compound & space group & functional & volume per atom [Å³ per atom] \\
\hline
In2Ga2AlSb5 & I-4m2 & r2SCAN meta-GGA & 31 \\
TaAu5 & P4/mmm & PET-OMat-S (machine-learned potential) & 18 \\